First-principles data

Calculations on Zr2CoCu (space group Fm-3m) with DFT (r2SCAN) yield a magnetic moment at the Zr site of -0.29 μB, a magnetic moment at the Co site of 1.57 μB and a magnetic moment at the Cu site of -0.08 μB.
Calculations on RbSrUCl6 (space group P-31c) with r2SCAN+U yield a magnetic moment at the U site of 2.72 μB.
Calculations on SrYPuO6 (space group P-31c) with r2SCAN+U yield a magnetic moment at the Pu site of 1.24 μB and a magnetic moment at the O site of -0.08 μB.
Calculations on KCuAsO4 (space group I-4) with DFT (r2SCAN) yield a magnetic moment at the Cu site of 0.70 μB and a magnetic moment at the O site of 0.06 μB.
With DFT (r2SCAN), we obtain for V3NiP4 (space group Pm) a magnetic moment at the Ni site of 0.05 μB.
Calculations on C12H12CuN2O8 (space group P-1) with r2SCAN+rVV10 yield a magnetic moment at the N site of 0.05 μB and a magnetic moment at the Cu site of 0.69 μB.
Calculations on CaNi3Cu2 (space group P6/mmm) with DFT (r2SCAN) yield a magnetic moment at the Ni site of 0.23 μB.
Calculations on GdRuC2 (space group Cmcm) with DFT (r2SCAN) yield a magnetic moment at the Gd site of 6.97 μB and a magnetic moment at the Ru site of -0.26 μB.
Calculations on NiTa4S8 (space group P63/mmc) with DFT (r2SCAN) yield a magnetic moment at the Ni site of 1.23 μB.
Calculations on CrCl3·6H2O (space group R-3c) with r2SCAN+U+rVV10 yield a magnetic moment at the Cr site of 2.43 μB.
Calculations on La3CTe (space group P2_1/m) with r2SCAN+rVV10 yield a magnetic moment at the C site of -0.04 μB.
Calculations on Mn3SbO8 (space group P6_3mc) with r2SCAN+U yield a magnetic moment at the Mn site of 2.97 μB.
With r2SCAN+rVV10, we obtain for Cs2PuCl6 (space group P-3m1) a magnetic moment at the Pu site of 3.85 μB.
With DFT (r2SCAN), we obtain for Na3MnCr3S8 (space group R-3m) a magnetic moment at the Mn site of 3.20 μB and a magnetic moment at the Cr site of 2.77 μB.
Calculations on VMn2Al5 (space group I4/mmm) with DFT (r2SCAN) yield a magnetic moment at the V site of -0.79 μB and a magnetic moment at the Mn site of 2.80 μB.
Calculations on Na2CaPuBr8 (space group P2/m) with r2SCAN+rVV10 yield a magnetic moment at the Pu site of 4.04 μB.
With DFT (r2SCAN), we obtain for Pa2PuO6 (space group P-3m1) a magnetic moment at the Pa site of 0.39 μB and a magnetic moment at the Pu site of 4.43 μB.
With DFT (r2SCAN), we obtain for L21 Au2MnAl a magnetic moment at the Mn site of 4.10 μB and a magnetic moment at the Al site of -0.05 μB.
With DFT (r2SCAN), we obtain for Co4Ni15Ir (space group P4/mmm) a magnetic moment at the Ir site of 0.70 μB.
Calculations on Na2MnV2S6 (space group C2/m) with DFT (r2SCAN) yield a magnetic moment at the Mn site of 3.39 μB and a magnetic moment at the V site of 1.66 μB.
Calculations on VCr5 (space group Cmmm) with DFT (r2SCAN) yield a magnetic moment at the V site of -1.47 μB.
With r2SCAN+U, we obtain for La2NiInO6 (space group P2_1/c) a magnetic moment at the Ni site of 1.06 μB.
Calculations on Tl2Bi2NpS6 (space group C2/m) with r2SCAN+rVV10 yield a magnetic moment at the Np site of 2.95 μB.
With DFT (r2SCAN), we obtain for Am2Ta2O7 (space group Fd-3m) a magnetic moment at the Am site of 5.82 μB and a magnetic moment at the Ta site of 0.15 μB.